Simulation summary

1. rhombohedral ThUO4 in R-3m, rhombohedral: r2SCAN+U U-projected spin moment magnitude from a calculation with spin-orbit coupling 1.62 μB, total spin mag. moment incl. SO coupling 1.89 μB per formula unit
2. monoclinic EuPdAt4O12 in C2, monoclinic: r2SCAN meta-GGA Eu-projected spin moment magnitude from a calculation with spin-orbit coupling 6.37 μB, total spin mag. moment incl. SO coupling 6.54 μB per formula unit
3. hexagonal Y3WAl3Ge2 in P-62m, hexagonal: r2SCAN meta-GGA W-projected spin moment magnitude from a calculation with spin-orbit coupling 0.96 μB
4. KNaPa2S5 in I4/mcm: r2SCAN meta-GGA Pa-projected spin moment magnitude from a calculation with spin-orbit coupling 0.72 μB, total spin mag. moment incl. SO coupling 1.87 μB per formula unit
5. NaHgF4 in C2/m: r2SCAN meta-GGA Hg-projected spin moment magnitude from a calculation with spin-orbit coupling 0.32 μB, F-projected spin moment magnitude from a calculation with spin-orbit coupling 0.16 μB
6. Ba2EuUO6 in P21/c: r2SCAN meta-GGA Eu-projected spin moment magnitude from a calculation with spin-orbit coupling 6.18 μB, U-projected spin moment magnitude from a calculation with spin-orbit coupling 0.52 μB, total spin mag. moment incl. SO coupling 6.92 μB per formula unit
7. Co3RuIr3 in P63/m: r2SCAN meta-GGA Co-projected spin moment magnitude from a calculation with spin-orbit coupling 1.94 μB, Ru-projected spin moment magnitude from a calculation with spin-orbit coupling 0.87 μB
8. rhombohedral Ba2PuHfO6 in R-3, rhombohedral: r2SCAN+U Pu-projected spin moment magnitude from a calculation with spin-orbit coupling 3.38 μB, total spin mag. moment incl. SO coupling 3.83 μB per formula unit